| Crystal | System | Theory | Remark | Vertical level above valence band of Si0.75Ge0.25 (charge +1 to 0) [eV] | Relaxation energy after the vertical transition (charge +1 to 0) [eV] | Mass-weighted displacement ΔQ between the charge states (+1/0) [amu^½ Å] |
|---|---|---|---|---|---|---|
| Ge-centred dangling bond with Si₂Ge back-bonds near the SiO2/Si0.75Ge0.25(001) interface with Si0.75Ge0.25 at its own relaxed lattice constant | distance from interface 1 into the Si0.75Ge0.25: 0.9 Å | HSE06 | one site in one model; one charge is only metastable; this method failed its lab check on Si and SiC | 0.13 | 0.40 | 3.5 |